Simulation summary

crystal	space group	system	theory	nearest C–Mo separation [Å]	C–vacancy distance (vacancy on the nearest ideal Al site) [Å]
cubic Mo3Al	Pm-3n	V_Al–C complex, C at a site neighboring 6 Mo	r²SCAN	2.19	0.78